DFT results

Q: What does LAK give for tetragonal VTaO4 (I-4m2) (-3% equibiaxial strain in (110))?
A: The density of states within about 0.2 eV of the Fermi level is 0.065 states/eV per atom, the spin polarisation near the Fermi level is 99.66 %, the largest spin moment on one atom is 1.869 μB, the energy relative to the unstrained cell is 19.66 meV/atom and the mean in-plane stress, positive in tension is -7.096 GPa.